Simulation summary

Crystal, Space group, Method, Remark, Result
Pb3O(OH)2I2, No. 12, DFT-r2SCAN, without LO-TO splitting, highest-frequency Γ mode without LO–TO splitting 3778 1/cm
ordered HfSe0.5S1.5, No. 164, r2SCAN+rVV10 and r2SCAN, -, effective longitudinal optical phonon frequency 32 meV